compound	case	functional	remark	result
gas-phase protolysis NiCp2 + N2H4 → Ni(NH2NH)Cp + CpH	-	r2SCAN-D4//ωB97X-D3(BJ)	the same calculation in ωB97M-V missed its lab check on activation energies	activation enthalpy at 298 K relative to the separated reactants on the triplet surface 112.7 kJ/mol
SiMe3(OH) adsorbed on a free monolayer of MoS2	coverage 0.72 per nm², intact	r2SCAN+rVV10	-	shortest adsorbate-surface O(ads)···S(surf) contact (non-bonded) 3.27 Å